{"compound": "Fe2Sn", "space_group": "P-3m1", "method": "r2SCAN meta-GGA", "formation energy [eV per atom]": 0.23}
{"compound": "tetragonal Fe2Ru9Au", "space_group": "P4/mmm", "method": "r2SCAN meta-GGA", "remark": "doubtful", "formation energy [eV per atom]": 0.25}